| Compound | Space group | Case | Method | Remark | Result |
|---|---|---|---|---|---|
| Ta4CoAs | I422 | - | r2SCAN+rVV10 | - | G 131 GPa; Young's modulus 333 GPa |
| Hg3ZnSe4 | I-42m | - | Boltzmann equation in r2SCAN+rVV10 | - | mean relative phonon linewidth at room temperature (BTE, r2SCAN) 9.40 % |
| YBO3 | Cmcm | - | Boltzmann equation in r2SCAN | - | relative coherence contribution to the lattice thermal conductivity at room temperature (BTE, r2SCAN) 5.13 %; κL,max/κL,min at room temperature (r2SCAN, BTE) 1.53; minimum principal component of κph(300 K) from the BTE at the r²SCAN level 6.48 W/m·K; r2SCAN average phonon linewidth-to-frequency ratio at room temperature 1.6 %; average lattice thermal conductivity at room temperature from the Boltzmann transport equation with r2SCAN 7.86 W/m·K |
| ZrW7 | P4/mmm | - | r2SCAN | - | width of the spectral range with hyperbolic behavior 0.00 eV; metric chroma (C*) 3; CIE L* 80; a* 2; CIELAB yellow-blue coordinate b* 2; minimum ħω_p over polarizations 6.14 eV |
| Ni4TiGeO8 | F-43m | - | r2SCAN+U | - | total magnetic moment per atom 0.0 μB/atom |
| CuInSiTe4 | I-4 | - | HSE06 | - | total magnetic moment per atom 0.0 μB/atom |
| In3Se4 | R-3m | - | anisotropic Eliashberg theory in r2SCAN | - | r2SCAN superconducting critical temperature from the anisotropic Eliashberg equations with any spin–orbit coupling (SOC) correction applied 2.0 K |
| Cs3Cd7 | Cmmm | - | phonons alone in r2SCAN, at 300 K | - | r2SCAN electron mean free path at room temperature, including any spin-orbit correction 1.9 nm; phonon contribution to the electrical resistivity at room temperature at the r2SCAN level, with any spin-orbit coupling (SOC) correction included 192.36 micro-ohm cm |
| SrCdSi2P4 | I-4 | - | r2SCANh | - | E_form -0.5 eV per atom |
| GdV2O4 | Pnma | - | r2SCAN | - | density ρ 7.02 g/cc; E_compound − E_competing phases 44 meV atom⁻¹; atomisation energy per atom 6.46 eV per atom |
| YAlSe3 | Pm | - | ensemble Monte Carlo (on r2SCAN's valleys corrected by HSE06) | still rising where the simulation ends | electron peak velocity v_peak 1.08 10⁷ cm/s |
| GaGeBr | Cmcm | - | r2SCAN | - | density ρ 4.44 g/cc; E_compound − E_competing phases -16 meV atom⁻¹; atomisation energy per atom 3.13 eV per atom |
| (121) orthorhombic perovskite ScAlO3 surface | - | - | r2SCAN | - | ionisation energy 6.8 eV |
| Lu4MgGe4 | Pnma | - | r2SCAN | - | E_form -0.8 eV per atom |
| HfTi2N3 | Immm | - | isotropic Eliashberg theory in r2SCAN | - | isotropic Migdal–Eliashberg critical temperature 11.0 K |
| Mg6Rh5Cu | Immm | - | anisotropic Eliashberg theory in r2SCAN | - | r2SCAN superconducting critical temperature from the anisotropic Eliashberg equations with any spin–orbit coupling (SOC) correction applied 0.0 K |
| CaFe2O4-type SrIn2O4 | - | - | r2SCANh, of the electrons alone, at long wavelengths | - | birefringence 0.047; refractive index 1.996 |
| ScTiO | P4/nmm | - | r2SCAN | - | G 75 GPa; Young's modulus 193 GPa |
| TiTa5C6 | C2/m | - | r2SCAN | - | E_form -0.8 eV per atom |
| CuMg2V2O8 | P2_1/c | - | r2SCAN+U | - | density ρ 3.95 g/cc; E_compound − E_competing phases 8 meV atom⁻¹ |
| MgGa2SiN4 | Pmn2_1 | - | DD-r2SCANH with spin-orbit coupling | - | calculated E_gap 5.3 eV |
| ZnAlSbTe | Pmc2_1 | - | r2SCAN | - | volume per atom 29 Å³/atom |
| (20-1) Y2GeO5 surface | C2/c | - | r2SCAN+rVV10 | - | γ_surf 1.2 J/m2 |
| ZnSiAsP | Cc | - | DD-RSH-CAM with spin-orbit coupling | - | calculated minimum direct energy gap less the fundamental gap with the dielectric-dependent range-separated hybrid DD-RSH-CAM 0.00 eV |
| C11b MoSi2 | - | - | anisotropic Eliashberg theory in r2SCAN | - | r2SCAN superconducting critical temperature from the anisotropic Eliashberg equations with any spin–orbit coupling (SOC) correction applied 0.0 K |
| BaCu2SnS4 | P3_121 | - | Boltzmann equation in r2SCAN | - | relative coherence contribution to the lattice thermal conductivity at room temperature (BTE, r2SCAN) 10.40 %; κL,max/κL,min at room temperature (r2SCAN, BTE) 1.04; minimum principal component of κph(300 K) from the BTE at the r²SCAN level 1.82 W/m·K; mean relative phonon linewidth at room temperature (BTE, r2SCAN) 4.23 %; average lattice thermal conductivity at room temperature from the Boltzmann transport equation with r2SCAN 1.87 W/m·K |
| (012) Nb2NiAs surface | P2_1/m | no spin | r2SCAN | - | γ_surf 1.8 J/m2 |
| (001) Au2Ga2Te3Se surface | C2 | - | r2SCAN | - | γ_surf 0.2 J/m2 |
| (101) Ta4Ir5 surface | I4/mmm | - | r2SCAN | - | work function 4.5 eV |
| (211) Ca3ZnO surface | Pm-3m | - | r2SCAN | - | work function 2.8 eV |
| Mg3HgTe4 | P-43m | - | DD-RSH-CAM with spin-orbit coupling | - | calculated minimum direct energy gap less the fundamental gap with the dielectric-dependent range-separated hybrid DD-RSH-CAM 0.00 eV |
| (010) La2ZnPdO6 surface | P2_1/c | - | r2SCAN | - | γ_surf 1.4 J/m2 |